Calculated properties

free-standing (001)-oriented anatase TiO2 film (I41/amd, 2 cation layers thick), adsorbate-free
functional: r2SCAN+rVV10
remark: not checked against measurements; these methods wrongly put other TiO2 phases below rutile
energy relative to bulk rutile (P42/mnm): 1159.2 meV per cation
E_bulk(parent crystal) − E_bulk(rutile, P42/mnm): -4.3 meV per cation